Simulation summary

According to DFT (LDA), YInI4 [C2/m] has a lowest optical phonon frequency at Γ (imaginary shown as negative) of 30.85 cm^-1.

According to DFT-HSE06, HfNb2C2 [Immm] has a lowest optical phonon frequency at Γ (imaginary shown as negative) of 138.7 cm^-1.

According to DFT-r2SCAN, Sc2CS [R3m] (-1% biaxial strain in the (0001) plane) has a lowest optical phonon frequency at Γ (imaginary shown as negative) of 210.9 cm^-1.

According to HISS, Si2CN4 [Aea2] (-1.2% uniaxial strain along [100]) has a lowest optical phonon frequency at Γ (imaginary shown as negative) of 106.9 cm^-1.

According to DFT-HSE06, NaBiTe2 [R-3m] has a lowest optical phonon frequency at Γ (imaginary shown as negative) of 58.84 cm^-1.

At the DFT-PBEsol level, TiCo2Ga [Fm-3m] (+4.5% biaxial strain in the (001) plane, other dimensions held) shows a lowest optical phonon frequency at Γ (imaginary shown as negative) of 173.7 cm^-1.

According to DFT-r2SCAN, Zr2AgCd [P4/mmm] (on the lattice of Zr2AgZn) has a lowest optical phonon frequency at Γ (imaginary shown as negative) of 108.4 cm^-1.

At the HSE06+D3(BJ) level, nickel(II) telluride [R-3m] (-2% uniaxial strain along [1-100]) shows a lowest optical phonon frequency at Γ (imaginary shown as negative) of 92.26 cm^-1.

At the DFT-PBEsol level, ordered LiBa0.5Sr0.5As [P-3m1] shows a lowest optical phonon frequency at Γ (imaginary shown as negative) of 71.77 cm^-1.

At the DFT-r2SCAN level, TiGeO4 [Cmmm] (at 15 GPa) shows a lowest optical phonon frequency at Γ (imaginary shown as negative) of 107.0 cm^-1, a Tr(κ_L)/3 at room temperature of 34.72 W/mK and an average lattice thermal conductivity of the isotopically pure crystal at room temperature of 35.73 W/mK.

At the SevenNet-0 (machine-learned potential) level, ScTiSnN [P-6m2] shows a lowest optical phonon frequency at Γ (imaginary shown as negative) of 52.82 cm^-1.

At the DFT-PBEsol level, sodium cadmium phosphate [I-4] (+1.5% biaxial strain in the (100) plane) shows a lowest optical phonon frequency at Γ (imaginary shown as negative) of 102.7 cm^-1, an average electronic part of the relative permittivity of 2.595 and a static refractive index n(0) averaged over directions of 1.611.